Simulation summary

Formula; Space group; System; Method; Migration energy for vacancy-mediated Na diffusion along the most favorable pathway [eV]
sodium wolframate; Fd-3m; ion: Na, by: vacancy, directions: 1; r²SCAN (on a learned potential's structures, which DFT didn't relax again where its forces were small, with any size correction from that potential's own relaxations); 0.61